Simulation summary

[LDA] orthorhombic TiTaAl4 (#38): density of electronic states g(E) within roughly 0.4 eV on either side of the Fermi level = 0.423 states/eV per atom
[PBEsol] monoclinic Ti3MoSi8 (#5): density of electronic states g(E) within roughly 0.4 eV on either side of the Fermi level = 0.422 states/eV per atom
[revTPSS] rhombohedral HfTiC (#160), under +0.5% of biaxial strain in the (0001) plane: density of electronic states g(E) within roughly 0.4 eV on either side of the Fermi level = 0.557 states/eV per atom
[PBEsol] orthorhombic TaIrO4 (#31), titanium-for-tantalum substitution (Ti_Ta), 1 in 4: density of electronic states g(E) within roughly 0.4 eV on either side of the Fermi level = 0.366 states/eV per atom
[r2SCAN] tetragonal RhNiAs (#129): density of electronic states g(E) within roughly 0.4 eV on either side of the Fermi level = 0.221 states/eV per atom
[LDA] TaWS3Se, bromine-for-selenium substitution (Br_Se) in a sheet, 16.7% Br: density of electronic states g(E) within roughly 0.4 eV on either side of the Fermi level = 0.410 states/eV per atom
[LDA] rhombohedral ZnSiAs2 (#160), gallium-for-zinc substitution (Ga_Zn), 25% Ga: density of electronic states g(E) within roughly 0.4 eV on either side of the Fermi level = 0.191 states/eV per atom
[PBE] tetragonal MnFe3Ni12 (#123), cobalt-for-nickel substitution (Co_Ni) (site 2 of 5), 8.33% Co: density of electronic states g(E) within roughly 0.4 eV on either side of the Fermi level = 0.837 states/eV per atom, spin polarization near the Fermi level = -38.70 %, total magnetic moment per cell = 19.95 μB, largest on-site spin moment = 3.070 μB
[LDA] orthorhombic AuBeSb (#36), mercury-for-gold substitution (Hg_Au), 1 in 8: density of electronic states g(E) within roughly 0.4 eV on either side of the Fermi level = 0.209 states/eV per atom
[SCAN] Sr2TiNbO6 (I4/m), Sc substituting for Sr, 1 in 6: density of electronic states g(E) within roughly 0.4 eV on either side of the Fermi level = 0.313 states/eV per atom
[PBE] Y2C2IBr, Te substituting for Br in a sheet, 1 in 4: density of electronic states g(E) within roughly 0.4 eV on either side of the Fermi level = 0.256 states/eV per atom
[r²SCAN+D3(BJ)+SOC] C16 Zr2Rh, neutral zirconium on the rhodium site (Zr_Rh), 24-atom cell: density of electronic states g(E) within roughly 0.4 eV on either side of the Fermi level = 1.171 states/eV per atom
[LDA] monoclinic ordered MgAl0.5In0.5 (#10), silicon-for-aluminum substitution (Si_Al), 1 in 8: density of electronic states g(E) within roughly 0.4 eV on either side of the Fermi level = 0.411 states/eV per atom
[LDA] hexagonal TaWS2Se2 (#187) (remark: doubtful: the average over energy may be far from the value at the Fermi level itself, and can even change the other way): density of electronic states g(E) within roughly 0.4 eV on either side of the Fermi level = 0.366 states/eV per atom
[PBE] D023 ZrAl3 (I4/mmm): density of electronic states g(E) within roughly 0.4 eV on either side of the Fermi level = 0.268 states/eV per atom
[r²SCAN+rVV10] Zr2TiNiSi4 (Pm): density of electronic states g(E) within roughly 0.4 eV on either side of the Fermi level = 0.476 states/eV per atom